DFT results

## monoclinic hafnium dioxide (P2₁/c, no. 14), Sc_Hf-Cuᵢ associate, charge -1, spin 1/2, about C1 symmetry, nucleus: Cu with 3 O at 1.94 to 2.27 Å, 1 Sc at 2.58 Å and 3 Hf at 2.58 to 2.75 Å, part of the defect and with the most spin
PBEsol on HSE06 geometries results
remark: not checked against measurements; this charge is never the stable one
C_Q(⁶³Cu): -35.8 MHz